DFT results

At the DD-RSH-CAM level, a chromium dopant on a zirconium site (Cr<sub>Zr</sub>) in baddeleyite (zirconium dioxide) (remark: less sure for a partly filled d or f shell; this method missed its lab check) shows a transition level above valence band (-1/-2) of 4.87 eV and a transition level below conduction band (-1/-2) of 1.42 eV. At the DFT (r2SCAN) level, a Zn atom (bonded to 4 O at 1.90 to 2.05 Å) in amorphous InGaZnO4 of low density (5.53 g/cm³) (defect-free, quenched sample 4) (remark: such values missed their lab check; a learned potential made the glass) shows a quadrupole coupling C_Q of ⁶⁷Zn of 23.1 MHz and a field-gradient asymmetry η of 0.58. According to transition-state theory on r2SCAN+rVV10 with PBEsol's prefactor, a single Cu adatom on a bilayer of Co adopting the in-plane lattice of Cu(100) (remark: not checked against measurements; the added element's arrangement is assumed) has a rate per path of hopping in the easiest direction (25 °C) of 6400 s⁻¹, a rate per path of hopping in the easiest direction (100 °C) of 350000 s⁻¹, a rate per path of hopping in the easiest direction (250 °C) of 3.5e+07 s⁻¹ and a rate per path of hopping in the easiest direction (400 °C) of 4.4e+08 s⁻¹. According to DFT (r2SCAN), a nitrogen interstitial defect (N<sub>i</sub>) in titanium disilicide (Fddd, No. 70) (N at its preferred site, with 2 Si and 1 Ti in its coordination shell) has a Bader charge of N of -2.16 e and a Bader volume of N of 11.5 Å³. According to PBE0-D3(BJ)/SMD//B3LYP-D4, aqueous-phase OH⁻-induced scission of the phosphorus–oxygen bond in PO(OH)<sub>2</sub>-OPO(OH)<sub>2</sub> (a cluster representing phosphorus-doped silica glass) (3 additional explicit water molecules, 1 M etchant, dissociative pathway) (remark: this method missed its lab check; no saddle was found, so a constrained structure stands in for it; in ωB97M-V/SMD it lies below a neighboring minimum, so is no barrier from that side) has a Gibbs energy of the first transition state relative to the separated reactants (P-O breaks and 3 H transfers, 25 °C) of -13.3 kJ/mol and a Gibbs energy of the second transition state relative to the separated reactants (P-O forms, 25 °C) of -10.0 kJ/mol. At the scalar-relativistic CCSD(T) level, a single gas-phase pair of neutral H and P atoms (lowest state found, referenced to the free atoms) (remark: not checked against measurements) shows an interaction energy (0.05 Å apart) of 3137.3 eV, an interaction energy (0.07 Å apart) of 2019.8 eV, an interaction energy (0.1 Å apart) of 1217.5 eV, an interaction energy (0.125 Å apart) of 861.5 eV, an interaction energy (0.15 Å apart) of 636.9 eV and an interaction energy (0.2 Å apart) of 382.3 eV. At the binary-encounter-Bethe (BEB) theory on Hartree-Fock orbitals with an ωB97M-V threshold level, gaseous AlBr2I (name: dibromoiodoaluminium) (remark: not checked against measurements) shows a total electron-impact ionization cross section at 12 eV of 0.632 Å², a total electron-impact ionization cross section at 15 eV of 3.32 Å², a total electron-impact ionization cross section at 20 eV of 7.53 Å², a total electron-impact ionization cross section at 30 eV of 12.2 Å², a total electron-impact ionization cross section at 50 eV of 15.1 Å² and a total electron-impact ionization cross section at 70 eV of 15.0 Å². At the rev-vdW-DF2//r2SCAN+rVV10 level, adsorbed Ge<sub>2</sub>H<sub>6</sub> on alpha-cristobalite SiO<sub>2</sub>(101), 4.9 single SiOH/nm² (not dissociated, surface concentration 0.61E14 cm-2) (remark: the same calculation in r2SCAN+rVV10 missed its lab check) shows an adsorption energy (negative if bound) of -0.31 eV. According to PBEsol on HSE06 geometries, interstitial H (charge -1; 0.3 Å into the amorphous SiO2 from the interface; nearest its centre are H at 0.0 Å, Al at 1.6 Å and Al at 2.0 Å) in a stack of amorphous Al2O3 on amorphous SiO2 (remark: atoms' shifts narrowly missed their lab check; one small model of the interface; includes a wider rearrangement of the stack; atoms move off their sites) has an initial-state O 1s binding-energy shift caused by the defect (one atom 2.7 Å from the defect's centre, the higher in value of 2 sorts there) of -0.40 eV, an initial-state Al 2p binding-energy shift caused by the defect (one atom 2.7 Å from the defect's centre) of -0.40 eV, an initial-state O 1s binding-energy shift caused by the defect (one atom 2.8 Å from the defect's centre, the lower in value of 2 sorts there) of -0.91 eV, an initial-state O 1s binding-energy shift caused by the defect (one atom 2.8 Å from the defect's centre, the higher in value of 2 sorts there) of -0.60 eV, an initial-state O 1s binding-energy shift caused by the defect (one atom 3.2 Å from the defect's centre) of -0.38 eV and an initial-state Al 2p binding-energy shift caused by the defect (one atom 3.2 Å from the defect's centre) of -0.75 eV. According to r2SCAN with HSE06 band edges, interstitial W in cubic Y2O3 (Ia-3) (remark: a lower state may be missing; spin-orbit coupling matters here, and is left out; less sure for a partly filled d or f shell; the host's gap may be too narrow) has a transition level above valence band (+1/0) of 4.24 eV and a transition level below conduction band (+1/0) of 1.41 eV. According to ωB97M(2) with measured sublimation enthalpies, the reaction Ir(C2H4)2Cp(g) + 18 H2O(g) → Ir(s) + 9 CO2(g) + 49/2 H2(g) (remark: the same calculation in ωB97M-V missed its lab check) has a reaction enthalpy at 298 K of 6.64 eV. At the r2SCAN-D4//ωB97X-D3(BJ) level, gaseous RuCl2(CO)2 (name: dicarbonyldichlororuthenium) (remark: not checked against measurements) shows a vertical ionization energy of 9.36 eV, a vertical electron affinity of 2.06 eV, an adiabatic electron affinity of 3.16 eV and an anion vertical detachment energy of 4.36 eV. At the detailed balance with unit sticking on rev-vdW-DF2 level, C<sub>2</sub>H<sub>2</sub> on Al-terminated Al<sub>3</sub>Ti(110) (remark: this method missed its lab check on binding energies) shows a log10 of the desorption rate constant in s⁻¹ (200 °C) of -6.8, a log10 of the desorption rate constant in s⁻¹ (300 °C) of -2.7 and a log10 of the desorption rate constant in s⁻¹ (400 °C) of 0.2. According to transition-state theory on optB88-vdW//r2SCAN+rVV10, the reaction [C5HF6O2]* + MoCl5 → Cl* + [C5HF6O2]MoCl4 at a full inhibitor layer of hexafluoroacetylacetone (enol) (bound by Hhfac + NH2* → C5HO2F6* + NH3; 1.7 per nm²), less one molecule per cell, on amorphous Si3N4 with 4.3 NH2 and 4.3 NH per nm² (1.16 nm² cell, gas at 10 Pa) (remark: not checked against measurements; a higher saddle may lie on the way; its edge-sharing tetrahedra may be unusually reactive; one patch of a glass that a learned potential made; other bonds change too; the slab has a lower form; with estimated vibrations) has a log10 of the net rate per site in s⁻¹, ignoring competing reactions (250 °C) of -8.2, a log10 of the net rate per site in s⁻¹, ignoring competing reactions (400 °C) of -6.6 and a log10 of the net rate per site in s⁻¹, ignoring competing reactions (550 °C) of -5.5. At the DD-RSH-CAM level, substitutional germanium (Ge<sub>C</sub>) in cubic diamond (carbon) (remark: this charge state isn't settled) shows a distance from the Ge atom to its nearest neighbour, C (charge +1) of 1.76 Å, a displacement of the Ge atom from the lattice site (charge +1) of 0.01 Å, a distance from the Ge atom to its nearest neighbour, C (charge 0) of 1.77 Å and a displacement of the Ge atom from the lattice site (charge 0) of 0.00 Å. At the DFT (r2SCAN) level, an O atom (bonded to 1 In and 2 Ga; 2.47 Å from the defect) at an O vacancy holding two H (charge 0; as two H on metals; the missing O was bonded to 3 Ga; nearest metals Ga at 1.8 Å, Ga at 2.0 Å, Ga at 2.4 Å, Ga at 2.8 Å and Zn at 3.2 Å) in amorphous In-Ga-Zn-O (In:Ga:Zn = 1:4:1) (remark: not checked against measurements; a learned potential made the glass; with the core hole its sign may differ) shows an initial-state O 1s binding-energy shift (relative to its element's mean in the defect-free film) of -0.15 eV and an initial-state O 1s binding-energy shift (relative to the same atom without the defect) of 0.04 eV. At the rev-vdW-DF2//r2SCAN+rVV10 level, F<sub>2</sub> on the bare (101) surface of anatase TiO<sub>2</sub> (coverage 0.86 per nm², reacted: split into 2 × F (on Ti), 1 F-F bond opened) (remark: not checked against measurements; other products may be lower) shows a reactive adsorption energy from the gas (negative if exothermic) of -3.28 eV. At the DFT-PBEsol level, the tetragonal polymorph of Hf<sub>0.5</sub>Zr<sub>0.5</sub>O<sub>2</sub> (P42/nmc) (epitaxial constraint: polar phase (111), biaxial strain 0%, orientation of lowest energy for this phase, 1 SQS, Hf<sub>16</sub>Zr<sub>16</sub>O<sub>64</sub>) (remark: not checked against measurements) shows a mean optical permittivity of 5.38. According to r2SCAN+rVV10, NMe3 adsorbed on bare Rh(111) (not dissociated, surface concentration 1.01E14 cm-2) has a shortest bond from adsorbate N to surface Rh of 2.20 Å and a largest change in C-N bond length on adsorption of 0.029 Å. According to r2SCAN+rVV10//rev-vdW-DF2, Ta(NH<sub>2</sub>)Cl<sub>3</sub>(ads) → Ta(NH)Cl<sub>3</sub>(ads) + H(ads) on ε-TaN(10-11) (N termination) (remark: this method puts whole depositions too far uphill) has a reaction energy (each species adsorbed separately) of -1.12 eV. At the r2SCAN+rVV10 level, tetragonal HfO<sub>2</sub>:Lu,Ta (P42/nmc, 6.25% Lu and 6.25% Ta relative to all cations) (fully relaxed Hf<sub>28</sub>Lu<sub>2</sub>Ta<sub>2</sub>O<sub>64</sub> supercell, one special quasi-random structure) (remark: this method missed its lab check; the tetragonal cell is distorted, and is tetragonal only on average; functionals disagree widely) shows a mean static permittivity (at fixed strain) of 44.5, a lowest principal static permittivity (at fixed strain) of 19.4, a middle principal static permittivity (at fixed strain) of 51.2 and a highest principal static permittivity (at fixed strain) of 62.8. According to transition-state theory on optB88-vdW//r2SCAN+rVV10, the reaction MoOCl4* + H2 → MoHCl4(OH)* on amorphous Al2O3 with 7.2 OH per nm², carrying the product of MoCl5 → MoCl4* + Cl* (with one of the surface's O pulled off it and onto the Mo in the product's settled form, so that the unit has no bond to the surface) (10 Pa gas pressure, 1.11 nm² cell) (remark: not checked against measurements; one patch of a glass that a learned potential made; the precursor's own reaction is doubtful; the product can fall back, so it assumes a further step that takes 1 s; the slab has a lower form; with estimated vibrations) has a log10 of the net rate per site in s⁻¹, ignoring competing reactions (150 °C) of -23.8, a log10 of the net rate per site in s⁻¹, ignoring competing reactions (250 °C) of -21.4, a log10 of the net rate per site in s⁻¹, ignoring competing reactions (350 °C) of -19.8 and a log10 of the net rate per site in s⁻¹, ignoring competing reactions (450 °C) of -18.7. At the DFT-PBEsol level, Nd-substituted polar orthorhombic HfO<sub>2</sub> with Nd on 6.25% of cation sites and 1.56% of the O sites vacant to compensate it ((001) film, biaxial strain ε = -2%, one quasi-random cation arrangement in a Hf<sub>30</sub>Nd<sub>2</sub>O<sub>63</sub> cell) (remark: not checked against measurements) shows a mean static permittivity (at fixed strain) of 21.6, a static permittivity normal to the film (at fixed strain) of 23.3, a mean optical permittivity of 5.12, a static permittivity along the long axis a (at fixed strain) of 19.0, a static permittivity along b (at fixed strain) of 22.6 and a static permittivity along the polar axis c (at fixed strain) of 23.3. At the optB88-vdW//rev-vdW-DF2 level, the reaction Ni(Me-amd)2* → Ni(CH3NC(CH3)NCH2)(Me-amd)* + H* on Ni-terminated δ-Ni2Si(100) (axes b < a < c) (Me-amd: N,N'-dimethylacetamidinate) (remark: the same calculation in rev-vdW-DF2 missed its lab check) shows an activation barrier from the adsorbed reactant of 0.86 eV and an energy of the transition state relative to the gas-phase reactant of -3.53 eV. According to DFT (r2SCAN), an interstitial Sb atom in amorphous hydrogenated silicon nitride, a-SiN:H, containing 20 at.% H (charge state 0, ground-state site in each structural model, averaged over models) (remark: this method missed its lab check; the glass is a bond-switching model) has a distance from Sb to its nearest atom of 1.92 Å. According to HSE06-D3//r2SCAN+rVV10, AlMeCl2 adsorbed on bare Si(100), with buckled dimers (p(2×2)) (coverage 0.85 per nm², reacted: split into AlCl2 (on Si) and CH3 (on Si), 1 Al-C bond opened) (remark: the same calculation in r2SCAN+rVV10 missed its lab check; counts from the monomer, though the vapour can be largely dimers; other products may be lower) has a reactive adsorption energy from the gas (negative if exothermic) of -2.74 eV. At the rev-vdW-DF2 level, Cu(acac)2 adsorbed on Al-terminated θ-CuAl2(001) precovered with 5.5 C2H5 per nm² (1.83 nm² cell, acac: acetylacetonate) (remark: the surface itself rearranges; it may split as it lands) shows a net Bader charge on the adsorbate of 0.00 e, a work function change on adsorption of -0.06 eV and a highest harmonic wavenumber of the adsorbate of 3107 cm-1. According to r2SCAN+rVV10, isolated Ti atom on free-standing monolayer 1H-MoS<sub>2</sub> with one Nb-for-Mo substitution (remark: not checked against measurements; assumes that the spin changes freely) has a barrier to pass through the sheet from where it lands of 3.40 eV. At the transition-state theory on rev-vdW-DF2//r2SCAN+rVV10 level, trichloro(cyclopentadienyl)hafnium adsorbed on Cu native-oxide surrogate, Cu<sub>2</sub>O(100) with 5.6 bridging OH per square nanometer (simulation cell cross-section 1.43 nm²) (remark: not checked against measurements; includes a rearrangement of the surface) shows a Arrhenius activation energy of molecular desorption (250 °C) of 0.95 eV, a log10 of the rate constant of molecular desorption in s⁻¹ (150 °C) of 7.0, a log10 of the rate constant of molecular desorption in s⁻¹ (250 °C) of 9.2, a log10 of the rate constant of molecular desorption in s⁻¹ (350 °C) of 10.7 and a log10 of the rate constant of molecular desorption in s⁻¹ (450 °C) of 11.7. At the r2SCAN+rVV10 level, t-ZrO<sub>2</sub>:Mg (P42/nmc) with 3.12% Mg on the cation sublattice and 1.56% charge-compensating V_O on the O sublattice (epitaxial constraint: polar phase (111), biaxial strain +1%, orientation of lowest energy for this phase, 1 SQS, Zr<sub>31</sub>MgO<sub>63</sub>) (remark: this method missed its lab check) shows a mean static permittivity (at fixed strain) of 50.3, a static permittivity normal to the film (at fixed strain, with its fourfold axis at about 55° to the film's normal) of 36.0, a lowest principal static permittivity (at fixed strain) of 18.9, a middle principal static permittivity (at fixed strain) of 47.5 and a highest principal static permittivity (at fixed strain) of 84.4. At the r2SCAN+rVV10 level, polar o-HfO<sub>2</sub> co-doped on the cation sublattice with Lu (3.12%) and Nb (3.12%) (no applied stress, random alloy modelled by one Hf<sub>30</sub>LuNbO<sub>64</sub> SQS, single-domain, axis convention: 1 the longest axis, 3 parallel to P on the fluorite-referenced branch) (remark: not checked against measurements) shows a piezoelectric constant d33 of -2.0 pm/V, a piezoelectric constant d31 of -2.8 pm/V, a piezoelectric constant d32 of -1.9 pm/V, a piezoelectric constant d15 of -2.5 pm/V, a piezoelectric constant d24 of 6.8 pm/V and a piezoelectric constant d33,f of a clamped film (along c) of -3.48 pm/V. At the DFT (r2SCAN) level, the 13 O atoms (those within 4 Å of the defect) at an O vacancy (charge 0; the missing O was bonded to 1 In, 1 Ga and 1 Zn; nearest metals Zn at 1.5 Å, Ga at 1.7 Å, In at 2.1 Å, Ga at 2.9 Å and Zn at 3.5 Å) in amorphous In-Ga-Zn-O (In:Ga:Zn = 2:1:1) (remark: not checked against measurements; a learned potential made the glass) shows a mean initial-state O 1s binding-energy shift (relative to the same atoms without the defect) of -0.07 eV.